Simulation summary

r²SCAN run on HfPdCu (I4mm), (110) surface, 11.9 Å film finished: work function Φ = 4.40 eV
r²SCAN run on LiCrS2 (C2/m) finished: largest atomic spin magnetic moment = 2.679 Bohr magnetons; vs expt.: LiCrS2 (phase not stated): ordered moment = 2.26 μB (for Cr, 4.2 K)
r²SCAN run on Mg4Au2In (R-3m), (10-11) surface, 4.0 Å film finished: work function Φ = 3.23 eV
r²SCAN+D3(BJ) run on Se₄TeZr (C2/m, No. 12), nanosheet, 2-layer slab finished: electron affinity (EA) = 4.71 eV
r²SCAN run on (10-10)-oriented AsBi₂Te surface (R-3m, No. 166), 5.2 Å thick film finished: specific surface energy = 0.22 J m⁻²
r²SCAN-L run on Ag2CuIn4 (C2/m) (remark: doubtful: it includes the strain energy of another functional's geometry) finished: formation enthalpy = -0.01 eV atom⁻¹
PBEsol+DMFT run on NbO (Pm-3m, No. 221) finished: largest persistent d-electron local moment in the paramagnet = 0.115 Bohr magnetons, largest instantaneous d-electron local moment = 1.578 Bohr magnetons
PBEsol+DMFT run on ZrGa2-type Al₂Ti, substitutional Ru impurity at the Al site (RuAl) (site 1 of 3), 12.5% Ru doping finished: largest persistent d-electron local moment in the paramagnet = 0.216 Bohr magnetons, largest instantaneous d-electron local moment = 1.646 Bohr magnetons